We ran TASK on Na substituting for Si in α-quartz SiO2 [P3221] (1 in 9) and found that its total spin magnetic moment of the cell is 0.999 Bohr magnetons and its maximum local spin moment is 0.430 Bohr magnetons.
When a neutral W vacancy in Nb2WCrC2 [P4mm] (24-atom cell, from the pure elements) is calculated with PBEsol, the defect formation energy is 3.2 eV.
We ran PBEsol on Ag substituting for Pt in Sr2CaPt6PdB2 [C2/m] (1 in 18) and found that its substitutional energy is 1.4 eV.
We ran r²SCAN on the neutral Ni_Cu defect in Ni2CuAl2 [R3m, No. 160] (calculated in a cell of 35 atoms) and found that its mean radial shift ⟨Δr⟩ of the defect's first neighbours (negative if inward) is -0.021 Å and its largest displacement magnitude among host-lattice atoms is 0.038 Å.
We ran HSE06 on Pt4Ni3PdAu4Ga4 [I4mm, No. 107] and found that its formation energy per atom is -0.4 eV per atom.
When a neutral Zn vacancy (site 4 of 6) in HgZn6S5Se2 [R3m] (42-atom cell) is calculated with r²SCAN, the mean radial shift ⟨Δr⟩ of the defect's first neighbours (negative if inward) is 0.013 Å and the largest displacement magnitude among host-lattice atoms is 0.121 Å.
When the neutral V_La defect in LaNi3Zn2 [P6/mmm, No. 191] (36-site supercell, all Δμ = 0 relative to the elemental phases) is calculated with PBEsol, the defect formation energy is 2.0 eV.
We ran r2SCAN+SOC on the Cl_Te defect (site 6 of 6) in ordered BeHg0.5Zn1.5Te3 [Cm, No. 8] (1-in-18 replacement) (remark: doubtful: it includes the strain energy of another functional's geometry) and found that its substitutional energy is 0.8 eV.
When a (010)-oriented Pb3SnSSe3 surface [Cm, No. 8] (10.6 Å thick) is calculated with HSE06, the surface energy is 0.3 J/m².
When Na2CuCaYS4 [P-42m, No. 111] is calculated with PET-OMAD-S (machine-learned potential), the formation energy per atom is -1.2 eV per atom.
When a (11-20)-oriented hexagonal Gd2O3 surface (7.4 Å thick) is calculated with HSE06, the total magnetic moment per atom is 2.8 Bohr magnetons per atom.
We ran PBEsol on a (110)-oriented HfTa2Mn3 surface [P4/mmm, No. 123] (6.5 Å thick) and found that its electronic DOS in a window of about ±0.2 eV centered on the Fermi energy is 1.022 states/eV per atom, its spin polarisation of the electronic states near the Fermi level is -45.45 % and its maximum local spin moment is 1.737 Bohr magnetons.
We ran PET-MAD-S 1.6 (machine-learned potential) on NiPo [P63/mmc, No. 194] and found that its second-order elastic constant C44 is 35.90 GPa, its Hill-averaged Poisson ratio is 0.343, its polycrystalline P-wave velocity is 3.498 km s⁻¹, its transverse elastic wave velocity in the polycrystal is 1.712 km s⁻¹ and its θD^el is 210.2 K.
When a (10-11)-oriented Ca4Ga2Al surface [R-3m, No. 166] (8.7 Å thick) is calculated with MS0 (remark: doubtful: it includes the strain energy of another functional's geometry), the surface energy is 0.8 J/m².
When VSb2Se4 [P-1, No. 2] is calculated with rVV10, the a-axis length is 4.006 Å, the unit-cell edge length b is 6.888 Å and the c lattice constant is 14.33 Å.
When a (0001)-oriented V3Zn3Al surface [P63/m, No. 176] (10.9 Å thick) is calculated with GAM (remark: doubtful: it includes the strain energy of another functional's geometry), the surface energy is 2.0 J/m².